Computed values

ordered Mg0.75Zn0.25F2 (Cmmm, #65) was studied in PBEsol, where its calculated widest gap in the density of states around E_F equals 5.423 eV and its calculated occupied-unoccupied gap equals 5.423 eV.
Cd4ZnMgO6 (C2, #5) was studied in PBE, where its formation energy per atom equals -1.3 eV/atom.
Within LDA, a (0001) surface slab of SiO2 (about 13 Å thick, with sulfur in place of the outermost oxygen) is found to have an ionization energy of 7.1 eV.
Within SevenNet-0 (machine-learned potential), a neutral O interstitial in diamond cubic Si (Fd-3m) (32-atom cell, from the pure elements) is found to have a ΔE_f of -2.4 eV.
Within LDA, the (100) facet of SnHfO4 (Cmmm, #65) (film thickness 13.4 Å) is found to have a surface energy σ of 1.2 J m⁻².
The (11-20) surface of PbCdSSe (P3m1) (6.1 Å film) was studied in HSE06@PBE, where its calculated band gap equals 1.8 eV.
The (10-10) surface of NiCu2Al3 (P-3m1) (14.3 Å film) was studied in optB86b-vdW, where its density of electronic states g(E) within roughly 0.2 eV on either side of the Fermi level equals 0.262 states/eV per atom.
Within PBEsol, the (100) facet of CuCa2O2Cl2 (I4/mmm, #139) (film thickness 5.7 Å) is found to have a density of electronic states g(E) within roughly 0.2 eV on either side of the Fermi level of 0.267 states/eV per atom.